| Compound | Space group | Case | Method | Remark | Result |
|---|---|---|---|---|---|
| amorphous SiO2 with 4.1 OH per nm² | - | reaction Ru(tmm)(CO)3 → Ru(tmm)(CO)2* + CO (Ru(tmm)(CO)3 = tricarbonyl(trimethylenemethane)ruthenium) at a full inhibitor layer of 2,2,6,6-tetramethyl-3,5-heptanedione (enol) (bound by Hthd + OH* → C11H19O2* + H2O; 1.4 per nm²), less one molecule per cell,, 1.45 nm² cell, gas at 10 Pa | transition-state theory on rev-vdW-DF2//r2SCAN+rVV10 | not checked against measurements; from a constrained structure, not a true saddle; one patch of a glass that a learned potential made; the constraint may raise the top; the slab has a lower form; with estimated vibrations | log10(net TOF / s⁻¹) at 150 °C, without competing reactions -21.3; log10(net TOF / s⁻¹) at 250 °C, without competing reactions -17.6; log10(net TOF / s⁻¹) at 350 °C, without competing reactions -15.0 |
| Ru | Fm-3m | Y_Ru at the (111) intrinsic stacking fault, relative to its site in the bulk | PBEsol on rescaled r2SCAN geometries (VASP) | not checked against measurements | site energy at 1.1 Å from the fault center (hexagonal stacking) 0.800 eV; site energy at 3.2 Å from the fault center (cubic stacking) 0.159 eV; site energy at 5.4 Å from the fault center (cubic stacking) -0.119 eV |
| bare wurtzite ZnO(10-10) | - | reaction Zn* + 2 HCl(g) + PEt3(g) → Zn vacancy holding 2 H + ZnCl2(PEt3)(g) at a top Zn atom (originally bonded to 3 O), 1.34 nm² cell | HSE06-D3(BJ)//r2SCAN+rVV10 | not checked against measurements | overall reaction energy per removed atom -2.45 eV |
| an extra Cu atom in amorphous ZnSnO3 | - | charge +1, mean over cells | DFT (r2SCAN) | a learned potential made the glass | Q_Bader(Cu) at the saddle point of the migration path 0.77 e; total magnetisation at the diffusion saddle point 0 Bohr magnetons; minimum Cu–neighbour separation at the saddle point of the migration path 1.84 Å; strain energy of the glass at the transition state of migration 2.24 eV |
| adatom of H on free-standing monolayer WS2 (2H) under 2% biaxial compression | - | - | hybrid DFT (HSE06) | - | maximum stable charge state 1 e; minimum stable charge state -1 e |
| added Zn atom in a-In2O3 | - | charge +2, mean over cells | r2SCAN+rVV10 on r2SCAN geometries | not checked against measurements; a learned potential made the glass; a lower path may be missing | E_m (10 Å, from lowest-energy site) 1.97 eV |
| gas-phase dissociative ionization e⁻ + Sn(NEtMe) → Sn⁺ + NEtMe + 2 e⁻ | - | - | ωB97M-V//ωB97X-D3(BJ) | not checked against measurements | reaction threshold energy from thermochemistry at 0 K 9.47 eV |
| polar orthorhombic Pca2₁ Hf0.5Zr0.5O2 with an O vacancy at the 180° domain wall on (100) | - | with the tetragonal pattern reversed and the polar layers in register, cations ordered in planes that alternate along c, charge +1, defect at (0.25, 0.75, 0.25) of the non-polar parent's cell, 3-fold O site, one defect per 51 Å² of wall | LDA on r2SCAN+rVV10 geometries | not checked against measurements; uncorrected for its images' field, which can attract the wall | absolute energy difference between the two domains 0.004 eV |
| monoclinic Ga2O3 | - | As-on-O substitution, on the O site with 4 Ga neighbours at a mean 2.01 Å, net spin 1 μB at charge +4 and 0 μB at charge +3 | DD-r2SCAN | it has rearranged away from the named sites; one charge is never the lowest (negative U); an unsure charge correction; one vibration describes it poorly; the host also self-traps holes; such values missed their lab check | emission linewidth at 0 K for hole capture by the +3 charge state 0.45 eV |
| gaseous TaH3 | - | - | ωB97M-V//PBE0-D3(BJ) | spin-orbit coupling is treated only roughly | triplet → BS singlet spin-state energy ΔE 21.2 kJ mol⁻¹ |
| amorphous In-Ga-Zn oxide (In:Ga:Zn = 4:1:1) | - | O atom (bonded to 2 In, 1 Ga and 1 Zn; 3.92 Å from the defect) at interstitial H (charge +1; as a hydroxyl; nearest metals Zn at 2.4 Å, In at 2.5 Å, In at 2.6 Å, In at 2.7 Å and In at 2.7 Å) | DFT (r2SCAN) | such values missed their lab check; a learned potential made the glass | ¹⁷O QCC (C_Q) 1.85 MHz; asymmetry parameter of the nuclear quadrupole interaction 0.58 |
| beta-Si3N4 | P6_3/m | H in an interstitial position, charge -1, Cs symmetry, local vibrational mode: the highest of 3 | RPBE at r2SCAN's lattice | - | harmonic vibrational frequency 2026 cm-1 |
| gaseous CH3C≡CH | - | name: propyne | B2GP-PLYP-D3(BJ)//ωB97X-D3(BJ) | - | vertical ionisation energy (VIE) 10.45 eV; adiabatic ionization energy 10.17 eV |
| Al3Ir | P63/mmc | randomly placed Ir atoms on Al sites, 6.2 per 100 lattice sites, or 8% of the Al sites | DFT (PBEsol) | the perfect host distorts too; many defects may have changed form on relaxing | RMS atomic displacement from lattice sites 0.33 Å; largest principal strain against the perfect crystal at equal volume (in any cell, uncertain by up to 2 points) 1.7 % |
| α-Al2O3 | R-3c | interstitial Ag | r2SCAN with HSE06 band edges | a lower state may be missing; the guest may have taken a host atom's site; such peaks were too low in GaN | luminescence band maximum for radiative capture of an electron by the defect with charge +2 3.97 eV |
| AlSc | Pm-3m | F at a vacancy trap on the Sc sublattice, F next to 2 Al and 3 Sc | DFT (r2SCAN) | - | net Bader charge of fluorine -1.03 e; V_Bader(F) 11.7 Å^3 |